Computed values

Crystal  Symmetry  System  Theory  Result  measured
AuGaGeSe₄  I4̄  -  DFT-PBEsol  ΔE_f -0.30 eV per atom  -
hexagonal La₂O₃  P3̄m1  -  DD-r2SCANH  theoretical electronic band gap 6.05 eV  band gap = 5.4 eV
C₅OsSe₅  C2/c  on the lattice of C5FeSe5  DFT-r2SCAN  hole eff. mass (directional harmonic avg.) 1.066 m_e  -
Ca₂VO₄  Pbam  spins ferromagnetic  DFT-r2SCAN  net spin moment 0.14 μ_B/atom  -
MgZnCo₄S₈  F4̄3m  -1% biaxial strain in the (111) plane  DFT-HSE06  a-axis lattice constant 9.618 Å; crystallographic density D_x 4.345 g/cm3; mean nearest-neighbor separation 2.268 Å; distance from sulfur to the closest atom in its first coordination shell 2.242 Å; maximum first-shell S–neighbour separation r_max 2.373 Å; strain perpendicular to the (111) plane 0.664 %  -
CrPt₂Ni  I4̄m2  -  SevenNet-l3i5 (machine-learned potential)  bulk modulus B_0 181 GPa  -
Cu₂SnSiP₄  C2  -  DFT-r2SCAN  theoretical electronic band gap 0.00 eV  -
Rb₂TlAs  Amm2  -  SevenNet-0 (machine-learned potential)  ΔE_f -0.37 eV per atom  -